Formula & Space group & Case & Theory & Remark & Result \\
\hline
the reaction Rh(cod)(Cp)* → Rh(cod)* + (Cp)* on Rh(211) precovered with 7.9 O per nm² & - & 1.78 nm² cell, cod: 1,5-cyclooctadiene & rev-vdW-DF2 & the layer rearranges into a higher form than its reference, and a lower one may exist & r(Rh···C) of the scissile bond in the transition structure 2.50 Å; imaginary frequency of the transition state (magnitude, rigid slab) 103 cm-1; net Bader charge on the adsorbate in the activated complex 0.30 e; ΔE$_{ZPE}$‡ for the forward reaction -0.04 eV \\
bare Ta(110) & - & Cl atom (in BCl2; bonded to B, and to 3 Ta of the surface) of the adsorbed product of the step BCl3 → BCl2* + Cl*, coverage 0.81 per nm² & PBEsol ΔSCF on r2SCAN+rVV10 geometries & its lab check passed, but had no case like this; the product may have lower forms & BE(Cl 2p3/2) relative to the Fermi edge with single-line experimental calibration 200.22 eV \\
amorphous oxide with a metal composition of In:Ga:Zn = 2:3:1 & - & O atom (neighbours Ga at 1.90 Å (which has 6 O), Ga at 1.93 Å (5 O), In at 2.10 Å (6 O)), melt-quench model no. 2, without defects, 1 eV smearing, energy calibration from the experimental ZnO peak position & r2SCAN with half a core hole & not checked against measurements; a learned potential made the glass & X-ray absorption cross-section σ at O K-edge peak 1 of 4 0.56 Mb; absolute height of the 2nd of 4 peaks in the oxygen K-edge absorption spectrum 1.05 Mb; O K-edge XANES peak cross-section (peak 3 of 4) 0.99 Mb; O K-edge absorption cross section at the 4th of 4 peaks 1.20 Mb \\
HfZrO$_4$ & #7 & La-Sc pair (La$_{\mathrm{Zr}}$–Sc$_{\mathrm{Hf}}$), polar orthorhombic phase, Hf and Zr in alternate (001) planes, charge -1, spin 1/2, about C1 symmetry, nucleus: La with 8 O at 2.30 to 2.93 Å, part of the defect, 2.31 Å from the atom with the most spin & HSE06 hybrid DFT & this charge is never the stable one & ∫(ρ↑ − ρ↓) dV over the atom's Voronoi cell 0.032 electrons; N$_s$↑ − N$_s$↓ in the atom's PAW sphere 0.004 electrons; atomic p spin population ρ$_p$ (PAW sphere) 0.019 electrons; integrated d spin density inside the atomic PAW sphere 0.008 electrons; atomic f spin population ρ$_f$ (PAW sphere) 0.005 electrons \\
monoclinic ZrO$_2$ & - & C-Mg pair (C$_{\mathrm{O}}$–Mg$_{\mathrm{Zr}}$), charge +1, spin 1/2, on the O site with 3 Zr at a mean 2.09 Å, about C1 symmetry, nucleus: Zr with 7 O at 2.10 to 2.20 Å, 3.36 Å from the atom with the most spin & r2SCAN on HSE06 geometries & this charge is never the stable one; the isotropic part lacks core polarization; in a test radical the isotropic part was over 25% off the all-electron value & b(⁹¹Zr) (axial hf coupling, A∥ = a + 2b) -1.29 MHz \\
monoclinic P21/c Hf$_{0.5}$Zr$_{0.5}$O$_2$ with 3.12% anion-site N doping and 1.56% of O sites vacant for charge compensation & - & epitaxially strained to the (111) plane of the polar phase at 0% biaxial strain, in its own lowest-energy orientation, single Hf$_{16}$Zr$_{16}$O$_{61}$N$_2$ SQS & r2SCAN+rVV10 & the monoclinic phase is strongly distorted & Q$_{Bader}$(Hf), mean 2.71 e; Q$_{Bader}$(Zr), mean 2.68 e; Q$_{Bader}$(O), mean -1.36 e; Q$_{Bader}$(N), mean -1.75 e \\
gaseous CrCp(NH2) & - & name: amido(cyclopentadienyl)chromium & G0W0@ωB97X-D3(BJ)//ωB97X-D3(BJ) & not checked against measurements & negative of the energy of occupied level 19 relative to vacuum, counted from the highest, degenerate levels grouped 25.1 eV; negative of the energy of occupied level 20 relative to vacuum, counted from the highest, degenerate levels grouped 27.0 eV \\
alpha-cristobalite SiO$_2$ (101) surface carrying 4.9 × 10¹⁴ single silanols/cm² & - & gain peak (mostly the O-H stretch of hydrogen-bonded OH bonded to Si; the 2nd highest in wavenumber of 3 such) in the infrared difference spectrum (after less before, reacting groups only, field normal to the surface, 20 cm-1 line width) of the step O-H* + Si(nPr)(OMe)3 → O-Si(OMe)3* + C3H8, in-plane cell area of 1.6 nm² & r2SCAN+rVV10 & not checked against measurements; the product may have lower forms & ΔI$_{IR}$ gained per cell (equal-height single line) 120 km/mol \\
substitutional Hf on the B site (Hf_B) in freestanding monolayer h-BN & - & - & rev-vdW-DF2 & - & preferred charge state when the Fermi level lies at the middle of the band gap 0.00 e \\
(111) facet of CaF$_2$ & - & reaction Ca(HCOO)* + F* → Ca vacancy + CaF(HCOO)(g) at a top Ca atom (originally bonded to 7 F), surface area of 1.52 nm² per cell & rev-vdW-DF2//r2SCAN+rVV10 & not checked against measurements & energy to desorb the etch product 5.38 eV \\
(001)-oriented polar orthorhombic Hf$_{0.5}$Zr$_{0.5}$O$_2$ (space group Pca2_1) between short-circuited tantalum-terminated TaN(111) electrodes & - & 8 cation planes thick, ordered alloy, rock-salt TaN strained to fit the film, abrupt single-domain model, polarization counted from cubic fluorite, with 1/2 O added and 1/2 H added for each outermost cation at its top interface, polarized away from the top interface, planes counted from the interface that the polarization points away from & r2SCAN+rVV10 & not checked against measurements; an electrode reconstructed & polar cation–anion offset (out of plane, cation plane no. 1) 0.39 Å; polar cation–anion offset (out of plane, cation plane no. 2) 0.34 Å; polar cation–anion offset (out of plane, cation plane no. 3) 0.35 Å; polar cation–anion offset (out of plane, cation plane no. 4) 0.35 Å; polar cation–anion offset (out of plane, cation plane no. 5) 0.35 Å; polar cation–anion offset (out of plane, cation plane no. 6) 0.36 Å \\
c-Si & - & Zn-C pair (Zn$_{\mathrm{Si}}$–C$_{\mathrm{i}}$), net magnetization 1 μB (q = +1), 0 μB (q = 0) & HSE06 hybrid DFT & it has rearranged away from the named sites; the same atoms are lower as another defect; such barriers missed their lab check, and real ones can be far lower & Marcus-theory energy barrier to electron capture, initial charge +1 0.26 eV; classical barrier to hole trapping by the defect in charge state 0, from configuration-coordinate curves 0.02 eV; Marcus barrier for hole capture in charge state 0 0.01 eV \\
substitutional P atom in the top layer of Ru(10-11) & - & - & RPBE on rescaled rev-vdW-DF2 geometries & the same calculation in rev-vdW-DF2 missed its lab check on pure metals & substitution energy E$_{sub}$ with PH$_3$ gas minus 3/2 H$_2$ as the P reservoir and solid Ru as the Ru reservoir -1.58 eV; segregation energy ΔE$_{seg}$ referenced to a like site 4.4 Å beneath the surface (negative values favour this site) -2.23 eV \\
reaction MoCp(CO)2(NO)* → Mo(cyclo[CCHCHCHCH])(CO)2(NO)* + H* on Mo(110) precovered with 9.1 CO per nm² & - & in-plane cell area 1.75 nm² & RPBE//rev-vdW-DF2 & the barrier may be too high, as the path starts above the reactants' lowest state; the layer rearranges into a higher form than its reference, and a lower one may exist & difference in gas-referenced transition-state energy between the covered and clean surfaces (covered − clean) 3.16 eV \\
TS3 for Si–Ge bond cleavage in Si(GeH$_3$)(OH)$_2$-GeH$_3$ (SiGe cluster model) by aqueous HF$_2$⁻ & - & 1 further explicit water, etchant at 1 mol/L, associative path; at this point: 2 H transfers & ωB97M-V/SMD//B3LYP-D4 & - & intrinsic atomic orbital partial charge on the central silicon atom 1.60 e; IAO-derived partial atomic charge on the Ge being displaced -0.19 e \\
the gas-phase protolysis TaH3Cp2 + HCOOH → TaH2(HCOO)Cp2 + H2 & - & - & ωB97X-D3(BJ) & - & length of the reacting Ta–H bond in the first reactant 1.77 Å; Mayer bond order (MBO) of the reactive Ta–H bond in the first reactant 0.92; Hirshfeld charge of Ta in the first reactant 0.25 e; d(H–O) of the reacting bond in the second reactant 0.97 Å; H–O Mayer bond order in the second reactant (reacting bond) 0.95 \\
overlayer of CH$_3$O on Al-terminated NiAl(100) & - & in-plane cell area 1.0 nm² & optB88-vdW//rev-vdW-DF2 & not checked against measurements & mean formation energy per adsorbate at 1.0 per nm², referenced to CH$_4$(g), H$_2$O(g) and H$_2$(g) -0.98 eV; mean formation energy per adsorbate at 4.0 per nm², referenced to CH$_4$(g), H$_2$O(g) and H$_2$(g) -0.92 eV; mean formation energy per adsorbate at 6.0 per nm², referenced to CH$_4$(g), H$_2$O(g) and H$_2$(g) -0.88 eV; mean formation energy per adsorbate at 7.0 per nm², referenced to CH$_4$(g), H$_2$O(g) and H$_2$(g) -0.83 eV; mean formation energy per adsorbate at 8.0 per nm², referenced to CH$_4$(g), H$_2$O(g) and H$_2$(g) -0.77 eV; mean formation energy per adsorbate at 9.0 per nm², referenced to CH$_4$(g), H$_2$O(g) and H$_2$(g) -0.69 eV \\
SiO$_2$/4H-SiC(11-20) stack & - & C atom (bonded to 1 H at 1.09 Å and 3 Si at 1.79 to 1.84 Å; bonded to the added H; 1.0 Å into the 4H-SiC from the interface) at N on C's site with added H (charge 0; 2.1 Å into the 4H-SiC from the interface) in a stack & PBEsol ΔSCF on HSE06 geometries & atoms' shifts narrowly missed their lab check; one small model of the interface & C 1s CLS vs. the mean BE inside defect-free 4H-SiC -0.30 eV; initial-state C 1s CLS vs. the mean line of the defect-free 4H-SiC interior -0.82 eV; screening contribution to the C 1s binding-energy shift, referenced to the average peak position inside the 4H-SiC without the defect 0.52 eV \\
HfO2 & Pca21 & C on O's site next to interstitial H, charge +3, at a 3-fold site of O, C1 symmetry, local vibrational mode: the highest of 5, mainly a stretch of C-H & r2SCAN meta-GGA & - & Δω$_{harm}$ (H→D at the defect) -810.8 cm-1; H/D wavenumber ratio in the harmonic approximation on deuteration of the defect 1.367; ¹²C→¹³C isotope shift of the harmonic frequency for the defect's C atom -7.6 cm-1 \\
diffusion of the Mo self-interstitial along the coincidence interface of tetragonal MoSi2(110) with N-terminated TiN(111) & - & periodic interface cell with 4:9 surface cells, 0.1° between the lattices, TiN strain 0.9% × 0.6% & DFT (PBEsol) & the same calculation in r2SCAN missed its lab check; an idealized interface & migration energy barrier in the [-111] direction 3.24 eV; migration barrier in the plane, perpendicular to [-111] 3.24 eV; lowest activation energy for migration along the boundary minus that in the bulk 2.00 eV; migration barrier in the easiest direction minus the bulk's, plus the segregation energy -6.29 eV \\
adsorbed SiH$_2$I$_2$ on NiSi(111) (mixed Ni/Si termination, CO precoverage 8.6 nm⁻²) & - & in-plane cell area 1.16 nm² & rev-vdW-DF2 & this method missed its lab check on clean surfaces; the surface itself rearranges; it may split as it lands & surface binding energy of the adsorbate, E$_b$ (negative if bound) -0.44 eV \\
amorphous In-Ga-O with In:Ga = 1:1 & - & In atom (with a share of the trapped electrons; neighbours O at 2.09, 2.11, 2.40 and 2.40 Å; nearest metal In at 2.80 Å; 2.63 Å from the defect) at interstitial H (charge -1; as a hydroxyl; nearest metals In at 2.5 Å, In at 2.5 Å, In at 2.6 Å, In at 2.8 Å and Ga at 3.0 Å) & r2SCAN meta-GGA & a learned potential made the glass; metals trap two of the electrons, and in HSE06 such forms are almost never as stable as charge +1; includes a lasting rearrangement of the glass & defect-induced increase in the s-electron population of the atom's sphere 0.12 \\
amorphous oxide with a metal composition of In:Ga:Zn = 1:4:1 & - & O atom (neighbours Ga at 1.86 Å (which has 4 O), Ga at 1.97 Å (5 O), In at 2.06 Å (5 O)), melt-quench model no. 3, without defects, 1 eV smearing, energy calibration from the experimental ZnO peak position & LAK with a full core hole on r2SCAN geometries & such values missed their lab check; a learned potential made the glass & O K-edge absorption onset at a cross section of 0.25 Mb 532.21 eV; spectral centroid E$_c$ of the oxygen K-edge absorption in the range 528 to 548 eV 538.80 eV; O K-edge XANES peak energy (peak 1 of 2) 535.9 eV; O K-edge NEXAFS peak energy (2nd peak out of 2) 544.4 eV \\
amorphous InGaZnO$_4$ with 6.9 OH/nm² & - & band of the Mo-Cl stretch of Cl bonded to Mo (mixed with the In-O stretch of OH bonded to Ga and In; one mode per cell) at the reacting site before the step O-MoO2Cl* + H2O → O-MoO2(OH)* + HCl (earlier: MoO2Cl2 binds at O-H and loses Cl as HCl), in-plane cell area of 1.2 nm² & rev-vdW-DF2 & not checked against measurements; one small patch, and a learned potential made the glass; less sure, as it couples to atoms that were held & IR intensity per cell with the field normal to the surface 2.4 km/mol \\